Computed values

Crystal; Space group; System; Theory; Remark; Result
InGaZnO4 in the amorphous phase; -; "O atom (neighbours Ga at 1.87 Å (which has 4 O), In at 2.07 Å (5 O), In at 2.13 Å (4 O); 3.26 Å from the defect) at an O vacancy (charge 0; the missing O was bonded to 2 In and 1 Ga; nearest metals In at 1.9 Å, In at 1.9 Å, Ga at 3.0 Å, In at 3.1 Å and Ga at 3.5 Å)"; r2SCAN with a full core hole; "such values missed their lab check; a learned potential made the glass"; "shift of the onset of the O K-edge absorption (relative to the same atom without the defect) -0.86 eV; shift of the centroid of the O K-edge absorption (relative to the same atom without the defect) 0.25 eV"
pristine Ru(0001); -; ordered monolayer of the thiol C12H26S (R-SH → RS* + ½ H2, R = dodecyl), 3.97 molecules per nm², 1 per cell; rev-vdW-DF2; not checked against measurements; "reaction energy per molecule (from the uncoated surface and the gas, negative if favourable) -3.13 eV; reaction energy per area (from the uncoated surface and the gas, negative if favourable) -12.4 eV/nm²; work function of the uncoated surface 5.34 eV"
otherwise bare In2O3(111) slab in the bixbyite structure carrying 1.7 adsorbed HCl per nm²; -; reaction HCl(g) → HCl(surface, split or whole), 1.78 nm² cell; RPA@PBEsol//r2SCAN+rVV10; not checked against measurements; mean reaction energy (from zero up to this coverage) -2.35 eV
HCl adsorbed on a freestanding graphene sheet; -; coverage 0.77 per nm², intact; r2SCAN+rVV10; not checked against measurements; adsorption energy (negative if bound) -0.16 eV
reaction Sc(acac)* + H* → Sc* + Hacac* on Al/Sc-terminated Al3Sc(111); -; Hacac: acetylacetone (enol), acac: acetylacetonate; harmonic transition-state theory on RPBE//rev-vdW-DF2; "the saddle is only one stage's, and another may be higher; the barrier may be too low, as DFT didn't follow the whole path; DFT didn't follow the whole path"; "log10 of the forward rate constant in s⁻¹ (200 °C, per site at unit coverages) -26.6; log10 of the forward rate constant in s⁻¹ (300 °C, per site at unit coverages) -19.6; log10 of the forward rate constant in s⁻¹ (400 °C, per site at unit coverages) -14.7; log10 of the backward rate constant in s⁻¹ (300 °C, per site at unit coverages) 9.2"
Sc-doped wurtzite GaN (41.7% of cations replaced), dopants in full columns along [0001]; -; stress-free, Ga28Sc20N48 cell; HSE06; -; "lattice constant a 3.339 Å; lattice constant c 5.181 Å"
gaseous TeCl4⁻; -; doublet, anion of: tellurium tetrachloride; ωB97X-D3(BJ); -; "Te-Cl distance (center to ligand) 2.476 Å; smallest Cl-Te-Cl angle 88 degrees; largest Cl-Te-Cl angle 163 degrees"
aqueous etch step in which H2O cleaves the Si-Si bond of SiH(GeH3)2-SiH3 (cluster model of SiGe); -; 3 further explicit waters, in pure water, direct path with no adduct; ωB97M-V/SMD//B3LYP-D4; this method missed its lab check; "Gibbs energy of the reactant complex relative to the separated reactants (25 °C) 19.9 kJ/mol; Gibbs energy of the first transition state relative to the separated reactants (Si-O forms, Si-Si breaks and H transfer, 25 °C) 148.3 kJ/mol; Gibbs energy of the intermediate relative to the separated reactants (with the bond broken and a new group on the center, 25 °C) 130.8 kJ/mol; Gibbs energy of the product complex relative to the separated reactants (25 °C) -39.0 kJ/mol"
the aqueous cleavage of the Si-N bond of Si(NHSiH3)2F-NHSiH3 (a cluster model of silicon nitride) by water (helped by H2SO4); -; 3 further explicit waters, etchant at 1 mol/L, its parts already together, associative path; PBE0-D3(BJ)/SMD//B3LYP-D4; this method missed its lab check; "Gibbs energy of the reactant complex relative to the separated reactants (25 °C) 22.5 kJ/mol; Gibbs energy of the first intermediate relative to the separated reactants (adduct, 25 °C) 6.8 kJ/mol; Gibbs energy of the second transition state relative to the separated reactants (H transfer, 25 °C) 15.5 kJ/mol; Gibbs energy of the second intermediate relative to the separated reactants (adduct, 25 °C) 11.9 kJ/mol; Gibbs energy of the third transition state relative to the separated reactants (Si-O forms, 25 °C) 38.3 kJ/mol; Gibbs energy of the third intermediate relative to the separated reactants (adduct, 25 °C) 2.5 kJ/mol"
(111) surface of platinum carrying 3.7 Cl per nm² on the terrace; -; etch step *PtCl + *Cl → PtCl2(g) (the Pt is an adatom, and takes Cl from the terrace), 1.07 nm² cell; RPBE//r2SCAN+rVV10; "not checked against measurements; its electronic state is in doubt"; "reaction energy (to the adsorbed products, before desorption) -0.09 eV; reaction energy (to the adsorbed product in its lowest form found) -0.47 eV"
bare Ir(111); -; C atom (bonded to 3 H and C) of intact adsorbed Pt(MeCp)Me3, coverage 0.98 per nm²; r2SCAN+rVV10; -; "shortest bond length C-H 1.09 Å; longest bond length C-H 1.10 Å; bond length C-C 1.49 Å; height above the adsorbate-free surface's top heavy atom 3.4 Å"
reconstructed hydroxylated hexagonal La2O3(0001) with OH groups after adsorption of 0.8 HCl/nm²; -; 1.20 nm² cell; r2SCAN+rVV10; -; shift of the vacuum level from the unmodified surface (against the potential deep in the slab) 0.98 eV
neutral Mg atom interacting with a neutral Sn atom in vacuum; -; lowest electronic state found, relative to the separate atoms; scalar-relativistic PBE0; not checked against measurements; "interaction energy (0.2 Å apart) 10707.2 eV; interaction energy (0.25 Å apart) 6589.6 eV; interaction energy (0.3 Å apart) 4367.5 eV; interaction energy (0.35 Å apart) 3046.2 eV; interaction energy (0.4 Å apart) 2163.5 eV; interaction energy (0.45 Å apart) 1556.1 eV"
otherwise H-passivated (110) surface of Si; -; band of the antisymmetric Si-H stretch of SiH3 bonded to Si (one mode per cell) at the reacting site before the step SiH3* → SiH* + H2(g) (at two bonded surface atoms (Si-SiH3 and Si-H)), 1.3 nm² cell; PBEsol; not checked against measurements; infrared intensity (per cell, field normal to the surface) 0.0 km/mol
amorphous In-Ga-O with In:Ga = 1:1; -; "O atom (of a hydroxyl; neighbours In at 2.17 Å (which has 5 O), In at 2.34 Å (6 O), In at 2.59 Å (7 O); H at 0.980 Å; 0.98 Å from the defect) at interstitial H (charge +1; as a hydroxyl; nearest metals In at 2.7 Å, In at 2.7 Å, In at 2.9 Å, Ga at 2.9 Å and In at 3.0 Å)"; r2SCAN ΔSCF; "a learned potential made the glass; without the cell's charged background, about 0.2 eV higher per unit of positive charge"; core-level O 1s binding-energy shift (relative to its element's mean in the defect-free film) 1.15 eV
HfO2 (amorphous, bare surface); -; "surface O atom (bonded to 2 Hf; 0.4 Å below the surface's top heavy atom; one of 2 alike)"; r2SCAN on r2SCAN+rVV10 geometries; one small patch, and a learned potential made the glass; "Bader charge of O (ground state) -1.25 e; Bader charge of O (with the core hole, counting its charge) -0.72 e"
Si-terminated tetragonal WSi2(112) with one W atom 1.2 Å below the surface replaced by Ti; -; -; rev-vdW-DF2; this method missed its lab check on pure metals; "substitution energy (Ti taken from solid Ti, W returned to solid W) -0.65 eV; segregation energy (from the like site 5.1 Å deep, negative if this site is favored) -0.29 eV"
Ti3Rh2In3; P-62m, hexagonal; r2SCAN structure; HSE06 + Boltzmann transport with a constant mean free path; not checked against measurements; "transverse orbital magnetoresistance Δρ/ρ (averaged over three axes, with field times mean free path at 100 T nm) 2.4 %; transverse orbital magnetoresistance Δρ/ρ (averaged over three axes, with field times mean free path at 1000 T nm) 71 %; longitudinal orbital magnetoresistance Δρ/ρ (averaged over three axes, with field times mean free path at 100 T nm) 0.81 %; longitudinal orbital magnetoresistance Δρ/ρ (averaged over three axes, with field times mean free path at 1000 T nm) 14 %"
reaction SiH2I2(a) → SiH2I(a) + I(a) on δ-Ni2Si(100), Ni termination, b < a < c axis convention; -; -; harmonic transition-state theory on RPBE//rev-vdW-DF2; "a pose with a barely broken bond is lower; it probably has a faster way to split"; log10 of the backward rate constant in s⁻¹ (300 °C, per site at unit coverages) 1.1
gas-phase reaction SnCl(NH2)3 → Sn(NH2)3 + Cl; -; -; a collision-limit estimate on ωB97M(2)//PBE0-D3(BJ); not checked against measurements; "log10 of an upper bound on the high-pressure rate constant in s⁻¹ (200 °C) -25.8; log10 of an upper bound on the high-pressure rate constant in s⁻¹ (300 °C) -18.4; log10 of an upper bound on the high-pressure rate constant in s⁻¹ (400 °C) -13.1"
amorphous In-Ga oxide (In:Ga = 3:1); -; O atom (of those within 4 Å) whose 1s level changes most at an O vacancy (charge 0); r2SCAN with a full core hole; "such values missed their lab check; a learned potential made the glass; some sites may ionize in a larger cell; some sites aren't minima in HSE06; some sites include a lasting rearrangement of the glass"; "centroid of the O K-edge absorption (over 528 to 548 eV, with 1 eV broadening, calibrated to ZnO's measured peak, mean over 14 sites) 538.39 eV; centroid of the O K-edge absorption (over 528 to 548 eV, with 1 eV broadening, calibrated to ZnO's measured peak, lowest of 14 sites) 537.62 eV; centroid of the O K-edge absorption (over 528 to 548 eV, with 1 eV broadening, calibrated to ZnO's measured peak, highest of 14 sites) 539.17 eV; scatter (1σ) of the centroid of the O K-edge absorption (over 14 sites) 0.44 eV; centroid of the O K-edge absorption (over 528 to 548 eV, with 1 eV broadening, calibrated to ZnO's measured peak, mean over the 5 sites where it's bonded to 2 In and 1 Ga) 538.52 eV; centroid of the O K-edge absorption (over 528 to 548 eV, with 1 eV broadening, calibrated to ZnO's measured peak, mean over the 4 sites where it's bonded to 3 In) 538.21 eV"
neutral B atom interacting with a neutral Sr atom in vacuum; -; lowest electronic state found, relative to the separate atoms; scalar-relativistic r2SCAN; not checked against measurements; "interaction energy (1.5 Å apart) 5.473 eV; interaction energy (1.6 Å apart) 3.641 eV; interaction energy (1.8 Å apart) 1.249 eV; interaction energy (2 Å apart) -0.412 eV; interaction energy (2.2 Å apart) -1.217 eV"
methylated a-SiO2 (SiOCH model) with 2.8 Si-CH3 and 1.4 OH per nm²; -; "tetrakis(dimethylamido)hafnium adsorbed on a full inhibitor layer of butylphosphonic acid (bound by BuPO3H2 + OH* → PC4H10O3* + H2O; 0.7 per nm²), 1.45 nm² cell, gas at 10 Pa"; transition-state theory on rev-vdW-DF2//r2SCAN+rVV10; "not checked against measurements; one patch of a glass that a learned potential made; the slab may have a lower form; with estimated vibrations"; log10 of the equilibrium fractional coverage by the intact molecule, ignoring reactions (250 °C) -9.5
amorphous In-Zn-O with In:Zn = 1:5; -; "O atom (bonded to 4 Zn; 2.84 Å from the defect) at an O vacancy holding two H (charge +2; as one H on metal and a hydroxyl; the missing O was bonded to 1 In and 3 Zn; nearest metals Zn at 1.9 Å, Zn at 2.2 Å, In at 2.3 Å, Zn at 2.8 Å and Zn at 3.1 Å)"; HSE06 on r2SCAN geometries; "such values missed their lab check; a learned potential made the glass"; quadrupole coupling C_Q of ¹⁷O 1.93 MHz
the reaction CH3CHC* → CH2CHC* + H* on Mo/N-terminated β-Mo2N(001); -; -; RPBE//rev-vdW-DF2; "not checked against measurements; the program warned about an electronic state"; reaction energy (each species adsorbed separately) 0.21 eV
rearranged configuration of the OH-covered amorphous Al2O3 surface after exchange of 5.4 OH groups per nm² for F; -; reaction OH(surface) + HF(g) → F(surface) + H2O(g), 1.11 nm² cell; RPBE//r2SCAN+rVV10; "not checked against measurements; a rebuilt layer, which a real surface needn't reach; one patch of a glass that a learned potential made"; "mean reaction energy (from zero up to this coverage) -0.40 eV; mean reaction energy (from 3.6 per nm² up to this coverage) -0.31 eV"
second transition state in the aqueous cleavage of the Si-O bond of Si(OSiH3)F2-OSiH3 (a cluster model of SiO2) by HF with H3PO4; -; "3 further explicit waters, etchant at 1 mol/L, its parts already together, associative path; at this point: H transfer"; B3LYP-D4/C-PCM; -; "Si-O distance (bond to the leaving group) 1.824 Å; magnitude of the imaginary frequency 385 cm-1"
clean CoSi2(111) with the surface stacking sequence Si/Co/Si; -; "O atom (in C5MoO5; bonded to C; one of 5 alike) of reacted Mo(CO)6 (split into C5MoO5 (on Co and Si) and CO (on Co)), coverage 0.91 per nm²"; RPBE ΔSCF on r2SCAN+rVV10 geometries; "not checked against measurements; other products may be lower; a charge-transfer final state, so the main line may lie higher"; core-level O 1s binding-energy shift (relative to O bonded to C in gaseous hexacarbonylmolybdenum, after adding the adsorbate-free surface's work function) -2.05 eV
loss of H⁻ from gaseous SnHCl2⁻ to give SnCl2; -; -; ωB97M-V//ωB97X-D3(BJ); not checked against measurements; dissociation energy at 0 K 3.53 eV
gas-phase fragmentation of InHBr2⁺ to H⁺ and neutral InBr2; -; -; ωB97M-V//ωB97X-D3(BJ); not checked against measurements; dissociation energy at 0 K 6.42 eV
amorphous In-Zn-O with In:Zn = 1:1; -; "O atom (bonded to 2 In and 2 Zn; 2.65 Å from the defect) at an O vacancy holding one H (charge -1; as H on metal; the missing O was bonded to 2 In and 1 Zn; nearest metals In at 1.6 Å, In at 1.8 Å, Zn at 2.3 Å, In at 3.2 Å and In at 3.3 Å)"; HSE06 on r2SCAN geometries; "such values missed their lab check; a learned potential made the glass; the structure isn't a minimum in HSE06; it may ionize in a larger cell; metals trap two of the electrons, and in HSE06 such forms are almost never as stable as charge +1"; quadrupole coupling C_Q of ¹⁷O -1.02 MHz
neutral Fe atom interacting with a neutral Ag atom in vacuum; -; lowest electronic state found, relative to the separate atoms; scalar-relativistic r2SCAN; not checked against measurements; "interaction energy (0.3 Å apart) 7849.4 eV; interaction energy (0.35 Å apart) 5275.8 eV; interaction energy (0.4 Å apart) 3669.0 eV; interaction energy (0.45 Å apart) 2634.2 eV; interaction energy (0.5 Å apart) 1940.5 eV; interaction energy (0.6 Å apart) 1033.3 eV"